Computed values

TASK gives interstitial H near the interface of SiO2 on relaxed Si0.25Ge0.75(001) (Si0.25Ge0.75, 0.6 Å from interface 2, bonding to Si: 2 at charge +1, 1 at charge -1) (remark: one site in one model; one charge is only metastable; its rebonding leaves an atom further out short of a bond; the same calculation in HSE06 missed its lab check) a thermodynamic charge-state transition energy (0/-1) from the valence band top of Si0.25Ge0.75 of -0.15 eV.